- Y2AuSi2(100) slab (P4/mbm), film 6.8 angstroms in thickness: HSE06 calculated Eg 0.00 eV
- ZrNiAuAl (P-3m1): LDA calculated Eg 0.00 eV
- CrCo2Ge (Fm-3m), (110) surface, 8.0 Å film: WC calculated Eg 0.00 eV
- Na2AgPO4(100) slab (I-42m), film 12.1 angstroms in thickness: HSE06 calculated Eg 2.19 eV
- NaBGeO4 (I-4), (100) surface, 9.6 Å film: LAK calculated Eg 2.69 eV
- Ta2Mo5 (R-3m): HSEsol+SOC calculated Eg 0.00 eV
- TiCo2As2 (P-3m1): r2SCAN calculated Eg 0.00 eV
- CuInS2 (copper indium sulfide) (Pna2_1), (010) surface plane, film 11.6 angstroms in thickness: OFR2 calculated Eg 0.71 eV [experiment: bulk CuInS2 (chalcopyrite, I-42d): band gap = 1.55 eV]